DFT results

| formula | case | theory | remark | result |
|---|---|---|---|---|
| t-Hf₀.₅Zr₀.₅O₂ (101) slab in vacuum (P42/nmc, 5 cation layers) | 6 H₂O adsorbed on each side of the slab per 45 Å² cell, Hf and Zr on alternating planes, indexed to a 3.6 × 3.6 × 5.2 Å bulk cell | r2SCAN+rVV10 | not checked against measurements; some molecules are loosely bound and turn easily; sensitive to the arrangement of H; the k-mesh can miss a band edge | surface ionization potential on the side where the vacuum level lies higher 5.83 eV; ionization energy (IE) on the side with the lower vacuum energy 5.76 eV; electron affinity of the surface with the higher vacuum level 0.93 eV; electron affinity of the surface with the lower vacuum level 0.87 eV; theoretical VBM–CBM gap (counting any surface states) 4.9 eV |
| unsupported (100) nanosheet comprising 6 cationic layers of m-HfO₂ (P21/c) | 2 NH₃(ads) per side per cell, cell area 27 Å² | one-shot HSE06 on r2SCAN+rVV10 orbitals and geometries | this method missed its lab check; sensitive to the arrangement of H; the k-mesh can miss a band edge | ionisation energy I from bulk E_v (mean of top and bottom faces) 5.18 eV |